Computed values

Q: What does DFT (r2SCAN) give for lanthanum iron germanide (LaFeGe) in P-6m2, #187?
A: The magnetic moment is 0.0 μB per atom.

Q: What does r²SCAN+rVV10 give for scandium indium hafnium sulfide (ScInHfS5) in Cm, #8?
A: The magnetic moment is 0.0 μB per atom.

Task: estimate the DFT (r2SCAN) result for intermetallic TiGa2Sn2 in Pmmn, #59.
Answer: magnetic moment 0.0 μB per atom

Task: estimate the DFT (r2SCAN) result for Zn3GeO5 in Pca21.
Answer: magnetic moment 0.0 μB per atom

Q: What does DFT (r2SCAN) give for intermetallic LuOsPd in Pnma, #62?
A: The magnetic moment is 0.0 μB per atom.

Task: estimate the DFT (r2SCAN) result for strontium hafnium titanium oxide (Sr4HfTiO8) in Pbam, #55.
Answer: magnetic moment 0.0 μB per atom

Q: What does DFT (r2SCAN) give for palladium indium fluoride (PdInF5) in C2/c, #15?
A: The magnetic moment is 0.0 μB per atom.

Q: What does DFT (r2SCAN) give for potassium cobalt ruthenium oxide (KCo3Ru4O12) in P-1, #2 (remark: the magnetic order is undecided)?
A: The magnetic moment is 0.2 μB per atom.

Task: estimate the DFT (PBEsol) result for intermetallic Pd3Pb in Pm-3m, #221.
Answer: magnetic moment 0.0 μB per atom

Q: What does DFT (r2SCAN) give for hyperkagome Na4Ir3O8 (remark: the magnetic order is undecided)?
A: The magnetic moment is 0.0 μB per atom.

Task: estimate the r²SCAN+U result for Na2CoO3 in Cmc21.
Answer: magnetic moment 0.0 μB per atom

Q: What does DFT (r2SCAN) give for intermetallic FeCoAu2 in P4/mmm, #123?
A: The magnetic moment is 1.3 μB per atom.

Q: What does DFT (r2SCAN) give for strontium iron silicide (SrFe2Si2) in I4/mmm, #139?
A: The magnetic moment is 0.0 μB per atom.

Q: What does DFT (r2SCAN) give for calcium silver gold arsenide (Ca2AgAuAs2) in Pmmn, #59?
A: The magnetic moment is 0.0 μB per atom.

Q: What does DFT (r2SCAN) give for platinum molybdenum oxide (PtMoO5) in P21/c, #14?
A: The magnetic moment is 0.0 μB per atom.

Q: What does r²SCAN+U give for lithium aluminum chromium oxide (Li2Al2CrO5) in C2/m, #12?
A: The magnetic moment is 0.0 μB per atom.